First-principles data

We ran PBE+D3(BJ) on In₄Se₃S (P3m1, #156) (+2% isotropic strain within the (0001) plane) and found that its a-axis length is 4.066 Å, its cell length c is 16.14 Å, its density ρ is 5.233 g/cc, its mean NN distance is 2.642 Å, its minimum distance from Se to its nearest neighbors is 2.662 Å and its distance from Se to its farthest first-shell neighbor is 2.665 Å.
When Ruddlesden-Popper Sr₂ZrO₄ (I4/mmm, #139) (-3% isotropic strain within the (001) plane) is calculated with rigid-ion Morse (force field), the ΔE vs. the undeformed cell is 31.97 meV per atom and the half-trace of the in-plane stress tensor (compression negative) is -11.68 GPa.
We ran PBE on SiGe₅N₈ (I4̄, #82) (+2% isotropic strain within the (001) plane) and found that its ΔE vs. the undeformed cell is 7.387 meV per atom and its half-trace of the in-plane stress tensor (compression negative) is 5.397 GPa.
When Mg₄Se₃S (Pm3̄m, #221) (sheared by +1.2% between the [001] and [110] axes) is calculated with PBE (remark: without LO-TO splitting), the ω_max(Γ) is 229 cm-1.
When Ti₃VO₆ (Pm, #6) (+1% uniaxial deformation along [010]) is calculated with PBEsol, the net spin moment is 0.01 Bohr magnetons per atom.
We ran MACE-MPA-0+D3(BJ) (machine-learned potential) on InGa3Se2S2 (P3m1) (+3% uniaxial strain along [1-100]) and found that its volume per atom is 25.1 Å^3/atom.
When ThCr2Si2-type PrCo₂Si₂ (-1.6% isotropic strain within the (001) plane) is calculated with CHGNet 0.3.0 (machine-learned potential), the volume per atom is 15.6 Å^3/atom.
We ran PBEsol on Al₂PAs (R3m, #160) (+1% isotropic strain within the (0001) plane) and found that its a-axis length is 3.981 Å, its cell length c is 19.21 Å, its density ρ is 3.020 g/cc, its mean NN distance is 2.401 Å, its minimum distance from Al to its nearest neighbors is 2.372 Å and its distance from Al to its farthest first-shell neighbor is 2.458 Å.